Simulation summary

Within HSE06 hybrid DFT, a Si atom occupying a Hf lattice site next to a Ba atom occupying a Hf lattice site in monoclinic hafnia (P21/c) (remark: the host may rearrange around Ba_Hf–Si_Hf(+1); a lower state of Ba_Hf–Si_Hf(+1) may be missing; the host may rearrange around Ba_Hf(+1); a lower state of Ba_Hf(+1) may be missing) is found to have a binding energy (positive if they attract) (Ba_Hf(+1) + Si_Hf(0) → Ba_Hf–Si_Hf(+1)) of 2.05 eV.